Computed values

VNi12Sb3 (space group P4/mmm) was studied in r2SCAN with spin–orbit coupling, where its m_orb(V) for M ∥ c equals -0.003 μB and its orbital moment of V for a-axis magnetisation equals -0.001 μB.

Within r2SCAN+rVV10, FrCeS2 (space group P63/mmc) is found to have an in-plane (ab) hole effective mass of 26 m0.

cubic PaHgF6 (space group Fm-3m) was studied in r2SCAN, where its volume per atom equals 27 Å3/atom.

triclinic Rb2W2O3(O2)4·3H2O (space group P-1) was studied in r2SCAN, where its C44 equals 13.1 GPa, its C55 equals 10.7 GPa, its C66 equals 9.1 GPa, its C14 equals 0.3 GPa, its C15 equals -1.7 GPa and its C16 equals -1.9 GPa.